DFT results

According to r2SCAN, Cu2 Lu1 S4 Sc1 (Pmc2<sub>1</sub>, #26) has a heat of formation of -1.5 eV/atom.

According to HSE06, K2 Pt1 Se2 (Immm, #71) has a volume per atom of 27 Å³ per atom.

At the r2SCAN level, Ba1 N8 O1 Si6 (Pnnm, #58) shows a heat of formation of -1.5 eV/atom.

At the r2SCAN+rVV10 level, Co5 O8 (F-43m, #216) shows a volume per atom of 10 Å³ per atom.

According to r2SCAN+rVV10, B1 Bi1 O3 (P2<sub>1</sub>/c, #14) has a crystallographic density D<sub>x</sub> of 6.92 g/cm3, an E<sub>compound</sub> − E<sub>competing</sub> phases of 15 meV atom⁻¹ and a cohesive energy E<sub>c</sub> of 5.51 eV/atom.

According to r2SCAN, C1 P1 Ti2 (P6<sub>3</sub>/mmc, #194) has a net magnetization of 0.0 μB/atom.

At the r2SCAN level, Ba2 Fe1 Mn1 O6 (P4/mmm, #123) shows a heat of formation of -2.3 eV/atom.

At the r2SCAN level, EuMgTcH6 (F-43m) shows a volume per atom of 10 Å³ per atom.

At the vdW-DF-cx level, As1 P2 Sb1 Se6 (P1, #1) shows a net magnetization of 0.0 μB/atom.

At the r2SCAN level, Cs4 Fe3 O8 Ru1 (P-4, #81) shows a largest site-resolved magnetic moment of 3.50 μB and a saturation magnetisation μ_0M_s of 0.00 T.

At the r2SCAN level, SrPu2O6 (P3112) shows a volume per atom of 13 Å³ per atom.

According to HSE06, Tl2MnSnTe4 (I-42m) has a calculated band gap E<sub>g</sub> of 0.9 eV.